Computed values

1. Sc$_{2}$GeO$_{5}$ (Cmc2$_{1}$): DFT-HSE06 calculated minimum vertical band gap 5.456 eV